a-InGaZnO<sub>4</sub> surface at a coverage of 6.9 OH/nm², band of the Si-H stretch of SiH2 bonded to two O (the lower in wavenumber of 2 such; one mode per cell) at the reacting site after the step O-H* + O-SiH2(NHtBu)* → (O)2SiH2* + tBuNH2 (earlier: SiH2(NHtBu)2 binds at O-H and loses NHtBu as tBuNH2), cell area 1.2 nm²; PBEsol (remark: not checked against measurements; one small patch, and a learned potential made the glass; the product may have lower forms; rough, from few k-points); per-cell infrared absorption intensity summed over x and y in the surface plane: 360 km/mol
α-cristobalite SiO<sub>2</sub>(101) with a single-silanol density of 4.9 nm⁻², band of the O-C stretch of CH3 bonded to O (one mode per cell) at the reacting site after the step O-HfCl3* + MeOH → O-HfCl2(OMe)* + HCl (earlier: HfCl4 binds at O-H and loses Cl as HCl), cell area 1.6 nm²; PBEsol (remark: not checked against measurements; the product may have lower forms); I<sub>IR</sub> per cell (E ⊥ surface): 11 km/mol
otherwise hydrogen-covered silicon (110) face, band of the O-H stretch of OH bonded to Si (one mode per cell) at the reacting site after the step H2O(g) → OH* + H* (at two bonded surface atoms (bare Si and bare Si)), cell area 1.3 nm²; PBEsol (remark: not checked against measurements; the product may have lower forms; rough, from few k-points); per-cell infrared absorption intensity summed over x and y in the surface plane: 590 km/mol
hydroxyl-terminated monoclinic HfO<sub>2</sub>(-111) with 2.3 terminal and 2.3 bridged OH per nm², band of the O-H stretch of hydrogen-bonded OH bonded to two Hf (the highest in wavenumber of 3 such; one mode per cell) at the reacting site after the step O-H* + TiCl4 → O-TiCl3* + HCl, cell area 1.3 nm²; rev-vdW-DF2 (remark: not checked against measurements; the product may have lower forms); I<sub>IR</sub> per cell (E ⊥ surface): 40 km/mol
Ge(111) with 100% of its topmost atoms present as Ge–H (one H each), band of the antisymmetric C-H stretch of CH3 bonded to Si (6 modes per cell) at the reacting site after the step Ge-H* + SiMe3(NMe2) → Ge-SiMe3* + HNMe2, cell area 1.2 nm²; r2SCAN+rVV10 (remark: not checked against measurements; the product may have lower forms); I<sub>IR</sub> per cell (E ⊥ surface): 15 km/mol
β-Si<sub>3</sub>N<sub>4</sub>(0001) with 6.0 NH<sub>2</sub>/nm² and 6.0 NH/nm², band of the wag of NH2 bonded to Hf and Si (one mode per cell) at the reacting site after the step N-Hf(NH2)(NEtMe)2* + NH3 → N-Hf(NH2)2(NEtMe)* + HNEtMe (earlier: Hf(NEtMe)4 binds at N-H and loses NEtMe as HNEtMe, then NH3 replaces the grafted group's NEtMe with NH2, releasing HNEtMe), cell area 1.5 nm²; PBEsol (remark: not checked against measurements; the product may have lower forms; rough, from few k-points); per-cell infrared absorption intensity summed over x and y in the surface plane: 240 km/mol
Ir(111), with a quarter layer of O in fcc hollows (2×2), band of the antisymmetric Ru-C stretch of CH bonded to two C and Ru (mixed with the skeletal bend at C bonded to three C and Ru; skeletal bend at CH bonded to two C and Ru; the lower in wavenumber of 2 such; one mode per cell) at the reacting site after the step Ru(EtCp)2 → C14H17Ru* + H* (Ru(EtCp)2 dissociates at a C-H bond of an ethyl's CH3), 1.0 nm² cell; rev-vdW-DF2 (remark: not checked against measurements; the product may have lower forms); I<sub>IR</sub> per cell (E ⊥ surface): 0.2 km/mol
bare Ru(0001), band of the antisymmetric C-H stretch of CH3 bonded to N (2 modes per cell) at the reacting site after the step NMe2* → NMe* + CH3* (earlier: NMe2 is adsorbed alone), 1.0 nm² cell; PBEsol (remark: not checked against measurements; the product may have lower forms); I<sub>IR</sub> per cell (E ⊥ surface): 0.0 km/mol